First-principles data

With OFR2, we obtain for the (110) surface plane of Mg2Sc3Cu [P4/mmm] (9.2 Å thin film) a workfunction of 3.44 eV.
With DFT-PBEsol, we obtain for a film with its surfaces parallel to the (110) planes of WCu4Al3 (approximately 8 Å thick, with Ta on the outermost Al sites) a workfunction of 4.28 eV.
With DFT-PBEsol, we obtain for a film with its surfaces parallel to the (100) planes of rubidium copper trifluoride (approximately 12 Å thick, with H on the outermost F sites) a workfunction of 4.67 eV.
Calculations on the (10-10) surface plane of Ti3Ir2Zn3 [P-62m] (18.1 Å thin film) with mTASK yield a workfunction of 3.48 eV.
Calculations on the (110) surface plane of La3IrPt [C2/m] (8.2 Å thin film) with optPBE-vdW yield a workfunction of 3.07 eV.
Calculations on the (110) surface plane of Ba5Zn4Ga [P4/mmm] (5.6 Å thin film) with DFT (r2SCAN) yield a workfunction of 2.36 eV.
Calculations on a film with its surfaces parallel to the (100) planes of NbRh5 (approximately 8 Å thick, with Hf on the outermost Nb sites) with DFT-PBEsol yield a workfunction of 4.70 eV.
Calculations on the (11-20) surface of Y2Cu2GeSn [P3m1] (8.7 Å film) with BEEF-vdW yield a workfunction of 3.88 eV.
Calculations on the (11-20) surface plane of CrMoCN [P3m1] (5.6 Å thin film) with DFT (LDA) yield a workfunction of 4.58 eV.
With DFT-PBEsol, we obtain for the (311) surface of W [Pm-3n] (3.6 Å film) a workfunction of 4.70 eV. Measurements on W (bcc, Im-3m) find a work function of 4.5 eV (single crystal, (311) face, probe-hole field emission microscopy).
With DFT (r2SCAN), we obtain for the (010) surface of Fe4Co [Fmmm] (5.9 Å film) a workfunction of 4.89 eV.
Calculations on the (010) surface plane of SnGeTe3 [Ima2] (12.6 Å thin film) with hybrid DFT (HSE06) (remark: doubtful) yield a workfunction of 4.60 eV.